{"formula": "WPd", "sg": "Pmma", "xc": "GGA-PBEsol", "density [g/cm³]": 16.23, "energy above competing phases [meV/atom]": 116, "states at Fermi level [per eV per atom]": 0.65}
{"formula": "Zr13N15", "sg": "C2/m", "xc": "r²SCAN", "density [g/cm³]": 6.47, "energy above competing phases [meV/atom]": 4, "cohesive energy [eV/atom]": 7.08, "states at Fermi level [per eV per atom]": 0.21}
{"formula": "Y2MgCu2", "sg": "P4/mbm", "xc": "r²SCAN", "density [g/cm³]": 5.07, "energy above competing phases [meV/atom]": -13, "cohesive energy [eV/atom]": 3.78, "states at Fermi level [per eV per atom]": 1.07}
{"formula": "YCu3Ga2Rh2O12", "sg": "Pn-3", "xc": "r²SCAN", "density [g/cm³]": 6.87, "energy above competing phases [meV/atom]": 38, "cohesive energy [eV/atom]": 4.84}
{"formula": "Na2Y14IrO14I14Br5", "sg": "P-1", "xc": "r²SCAN", "density [g/cm³]": 4.96, "cohesive energy [eV/atom]": 5.27}
{"formula": "2H-NbTe2", "sg": "P63/mmc", "xc": "r2SCAN+rVV10", "density [g/cm³]": 7.02, "cohesive energy [eV/atom]": 4.47, "states at Fermi level [per eV per atom]": 0.471, "measured": "NbTe2 (C2/m): density 7.6 g/cm³"}
{"formula": "LuGeO3", "sg": "P41212", "xc": "r²SCAN", "density [g/cm³]": 7.51, "energy above competing phases [meV/atom]": 68, "cohesive energy [eV/atom]": 6.10}
{"formula": "Cs3Pt2", "sg": "R-3", "xc": "r2SCAN+rVV10", "density [g/cm³]": 6.67, "energy above competing phases [meV/atom]": 195, "cohesive energy [eV/atom]": 2.86}